Calculated properties

compound  case  functional  remark  transition level above valence band of β-Ga2O3 (+1/0) [eV]
O vacancy with added Cl near the interface of amorphous SiO2 on β-Ga2O3(-201)  1.0 Å into β-Ga2O3 from interface 1  HSE06  one site in one model; this method missed its lab check  4.14